{"formula": "Al2 Ge1 N4 Zn1", "sg": "Pmn21, #31", "case": "face: (1 1 0)", "xc": "a search for surface states (r²SCAN)", "computed total in-gap energy width of surface states [eV]": 0.59, "computed band gap narrowing due to occupied surface states [eV]": 0.33, "computed in-gap extent of unoccupied surface states below the bulk CBM [eV]": 0.26}
{"formula": "MgZrO3", "sg": "R-3", "case": "face: (1 1 0)", "xc": "a search for surface states (r²SCAN)", "remark": "may differ on a face or cut of like energy", "computed total in-gap energy width of surface states [eV]": 1.15, "computed band gap narrowing due to occupied surface states [eV]": 1.07, "computed in-gap extent of unoccupied surface states below the bulk CBM [eV]": 0.09}
{"formula": "Ag2 Be1 Sn1 Te4", "sg": "I-4, #82", "xc": "a search for surface states (r²SCAN+rVV10)", "remark": "may differ on a face or cut of like energy", "computed total in-gap energy width of surface states [eV]": 0.34, "computed band gap narrowing due to occupied surface states [eV]": 0.11, "computed in-gap extent of unoccupied surface states below the bulk CBM [eV]": 0.23}
{"formula": "Ag4 Cd1 Ge2 S7", "sg": "Cc, #9", "xc": "a search for surface states (r²SCAN+rVV10)", "remark": "may differ on a face or cut of like energy; a learned potential puts a cut that couldn't be used 0.13 J/m² lower", "computed total in-gap energy width of surface states [eV]": 1.17}
{"formula": "ilmenite-type zinc metastannate", "sg": "R-3, #148", "case": "face: (0 1 2)", "xc": "a search for surface states (r²SCAN)", "computed total in-gap energy width of surface states [eV]": 0.33, "computed band gap narrowing due to occupied surface states [eV]": 0.30, "computed in-gap extent of unoccupied surface states below the bulk CBM [eV]": 0.02}
{"formula": "orthorhombic MgSiN2", "sg": "Pna21", "case": "face: (0 1 0)", "xc": "a search for surface states (r²SCAN)", "computed total in-gap energy width of surface states [eV]": 1.18, "computed band gap narrowing due to occupied surface states [eV]": 0.18, "computed in-gap extent of unoccupied surface states below the bulk CBM [eV]": 0.99}
{"formula": "Ga2 Ge1 N4 Zn1", "sg": "Pmn21, #31", "xc": "a search for surface states (r²SCAN)", "remark": "may differ on a face or cut of like energy", "computed total in-gap energy width of surface states [eV]": 0.15, "computed band gap narrowing due to occupied surface states [eV]": 0.12, "computed in-gap extent of unoccupied surface states below the bulk CBM [eV]": 0.03}
{"formula": "Cu2ZnSnTe3Se", "sg": "P1", "case": "face: (2 0 -1)", "xc": "a search for surface states (r²SCAN)", "remark": "a narrow gap among heavy atoms, without spin-orbit coupling", "computed total in-gap energy width of surface states [eV]": 0.24}
{"formula": "AgIrS2", "sg": "R-3m", "xc": "a search for surface states (r²SCAN+rVV10)", "computed total in-gap energy width of surface states [eV]": 0.24, "computed band gap narrowing due to occupied surface states [eV]": 0.23, "computed in-gap extent of unoccupied surface states below the bulk CBM [eV]": 0.01}
{"formula": "Al1 Ga1 N2", "sg": "Pna21, #33", "xc": "a search for surface states (r²SCAN)", "computed total in-gap energy width of surface states [eV]": 0.90, "computed band gap narrowing due to occupied surface states [eV]": 0.34, "computed in-gap extent of unoccupied surface states below the bulk CBM [eV]": 0.56}
{"formula": "Mg1 N2 Ti1", "sg": "R-3m, #166", "case": "face: (1 0 4), atoms: as cut", "xc": "a search for surface states (r²SCAN)", "computed total in-gap energy width of surface states [eV]": 0.04, "computed band gap narrowing due to occupied surface states [eV]": 0.04, "computed in-gap extent of unoccupied surface states below the bulk CBM [eV]": 0.00}
{"formula": "ZnBeGe2N4", "sg": "Pc", "xc": "a search for surface states (r²SCAN)", "remark": "may differ on a face or cut of like energy", "computed total in-gap energy width of surface states [eV]": 0.44, "computed band gap narrowing due to occupied surface states [eV]": 0.11, "computed in-gap extent of unoccupied surface states below the bulk CBM [eV]": 0.33}
{"formula": "NdP3O9", "sg": "C2221", "case": "face: (1 1 0)", "xc": "a search for surface states (r²SCAN)", "remark": "4f levels left out", "computed total in-gap energy width of surface states [eV]": 1.03, "computed band gap narrowing due to occupied surface states [eV]": 0.56, "computed in-gap extent of unoccupied surface states below the bulk CBM [eV]": 0.48}
{"formula": "F5 Na2 Pd1", "sg": "P21/c, #14", "xc": "a search for surface states (r²SCAN+rVV10)", "remark": "may differ on a face or cut of like energy", "computed total in-gap energy width of surface states [eV]": 0.08, "computed band gap narrowing due to occupied surface states [eV]": 0.06, "computed in-gap extent of unoccupied surface states below the bulk CBM [eV]": 0.02}
{"formula": "Ag2 Ge1 Te4 Zn1", "sg": "I-4, #82", "case": "face: (1 0 2)", "xc": "a search for surface states (r²SCAN+rVV10)", "remark": "a narrow gap among heavy atoms, without spin-orbit coupling", "computed total in-gap energy width of surface states [eV]": 0.00, "computed band gap narrowing due to occupied surface states [eV]": 0.00, "computed in-gap extent of unoccupied surface states below the bulk CBM [eV]": 0.00}
{"formula": "chalcopyrite magnesium silicon arsenide", "case": "face: (1 0 2)", "xc": "a search for surface states (r²SCAN+rVV10)", "computed total in-gap energy width of surface states [eV]": 0.56, "computed band gap narrowing due to occupied surface states [eV]": 0.09, "computed in-gap extent of unoccupied surface states below the bulk CBM [eV]": 0.47}
{"formula": "BaZn2O3", "sg": "Cmc21", "xc": "a search for surface states (r²SCAN)", "remark": "may differ on a face or cut of like energy", "computed total in-gap energy width of surface states [eV]": 0.03, "computed band gap narrowing due to occupied surface states [eV]": 0.03, "computed in-gap extent of unoccupied surface states below the bulk CBM [eV]": 0.00}
{"formula": "orthorhombic lanthanum yttrium oxide", "sg": "Pnma, #62", "case": "face: (1 0 0), atoms: as cut", "xc": "a search for surface states (r²SCAN)", "computed total in-gap energy width of surface states [eV]": 3.15, "computed band gap narrowing due to occupied surface states [eV]": 1.63, "computed in-gap extent of unoccupied surface states below the bulk CBM [eV]": 1.53}
{"formula": "Cd4 Se3 Te1", "sg": "I-42m, #121", "xc": "a search for surface states (r²SCAN+rVV10)", "remark": "may differ on a face or cut of like energy", "computed total in-gap energy width of surface states [eV]": 0.03, "computed band gap narrowing due to occupied surface states [eV]": 0.03, "computed in-gap extent of unoccupied surface states below the bulk CBM [eV]": 0.00}
{"formula": "orthorhombic magnesium germanium nitride", "sg": "Pna21, #33", "case": "face: (1 0 0)", "xc": "a search for surface states (r²SCAN+rVV10)", "computed total in-gap energy width of surface states [eV]": 1.53, "computed band gap narrowing due to occupied surface states [eV]": 0.85, "computed in-gap extent of unoccupied surface states below the bulk CBM [eV]": 0.69}
{"formula": "Be1 Cd1 Ge2 P4", "sg": "I-4, #82", "case": "face: (1 1 0)", "xc": "a search for surface states (r²SCAN)", "computed total in-gap energy width of surface states [eV]": 0.57, "computed band gap narrowing due to occupied surface states [eV]": 0.05, "computed in-gap extent of unoccupied surface states below the bulk CBM [eV]": 0.53}
{"formula": "tribarium tungstate (Ba3WO6)", "sg": "Fm-3m, #225", "case": "face: (1 1 0), atoms: as cut", "xc": "a search for surface states (r²SCAN)", "computed total in-gap energy width of surface states [eV]": 2.68, "computed band gap narrowing due to occupied surface states [eV]": 2.05, "computed in-gap extent of unoccupied surface states below the bulk CBM [eV]": 0.63}
{"formula": "Be2 Ge1 N4 Si1", "sg": "Pc, #7", "xc": "a search for surface states (r²SCAN)", "remark": "may differ on a face or cut of like energy", "computed total in-gap energy width of surface states [eV]": 2.25, "computed band gap narrowing due to occupied surface states [eV]": 0.28, "computed in-gap extent of unoccupied surface states below the bulk CBM [eV]": 1.97}
{"formula": "Ag2 Cd1 Ge1 Se3 Te1", "sg": "P1, #1", "xc": "a search for surface states (r²SCAN+rVV10)", "remark": "may differ on a face or cut of like energy; a learned potential puts a cut that couldn't be used 0.09 J/m² lower", "computed total in-gap energy width of surface states [eV]": 0.30, "computed band gap narrowing due to occupied surface states [eV]": 0.30, "computed in-gap extent of unoccupied surface states below the bulk CBM [eV]": 0.00}
{"formula": "Ga4 O9 Sr3", "sg": "P-1, #2", "case": "face: (0 0 1)", "xc": "a search for surface states (r²SCAN)", "computed total in-gap energy width of surface states [eV]": 0.66, "computed band gap narrowing due to occupied surface states [eV]": 0.66, "computed in-gap extent of unoccupied surface states below the bulk CBM [eV]": 0.00}
{"formula": "Sc2TeSe2", "sg": "Fddd", "xc": "a search for surface states (r²SCAN)", "remark": "may differ on a face or cut of like energy; a narrow gap among heavy atoms, without spin-orbit coupling", "computed total in-gap energy width of surface states [eV]": 0.00, "computed band gap narrowing due to occupied surface states [eV]": 0.00, "computed in-gap extent of unoccupied surface states below the bulk CBM [eV]": 0.00}
{"formula": "Cd3 Hg1 S4", "sg": "P-43m, #215", "case": "face: (1 1 0)", "xc": "a search for surface states (r²SCAN+rVV10)", "computed total in-gap energy width of surface states [eV]": 0.08, "computed band gap narrowing due to occupied surface states [eV]": 0.08, "computed in-gap extent of unoccupied surface states below the bulk CBM [eV]": 0.00}
{"formula": "Al1 Ga2 N3", "sg": "Imm2, #44", "case": "face: (1 0 0)", "xc": "a search for surface states (r²SCAN)", "computed total in-gap energy width of surface states [eV]": 0.49, "computed band gap narrowing due to occupied surface states [eV]": 0.24, "computed in-gap extent of unoccupied surface states below the bulk CBM [eV]": 0.25}
{"formula": "Cu2 Si1 Te3", "sg": "Cc, #9", "xc": "a search for surface states (r²SCAN+rVV10)", "remark": "may differ on a face or cut of like energy; a narrow gap among heavy atoms, without spin-orbit coupling", "computed total in-gap energy width of surface states [eV]": 0.40}
{"formula": "Ba2 Ge2 Te5", "sg": "Pna21, #33", "case": "face: (1 0 0)", "xc": "a search for surface states (r²SCAN+rVV10)", "computed total in-gap energy width of surface states [eV]": 0.04, "computed band gap narrowing due to occupied surface states [eV]": 0.04, "computed in-gap extent of unoccupied surface states below the bulk CBM [eV]": 0.00}
{"formula": "Al1 As1 S1 Zn1", "sg": "Pmn21, #31", "xc": "a search for surface states (r²SCAN)", "computed total in-gap energy width of surface states [eV]": 0.07, "computed band gap narrowing due to occupied surface states [eV]": 0.01, "computed in-gap extent of unoccupied surface states below the bulk CBM [eV]": 0.06}
{"formula": "FeSi-type ruthenium monosilicide", "xc": "a search for surface states (r²SCAN)", "remark": "may differ on a face or cut of like energy", "computed total in-gap energy width of surface states [eV]": 0.29}